DFT results

LAK gives TaGeSi (P3212) a DOS near EF (about ±0.4 eV) of 0.292 states/eV per atom.
r2SCAN gives Ta (Im-3m) a DOS near EF (about ±0.4 eV) of 1.234 states/eV per atom.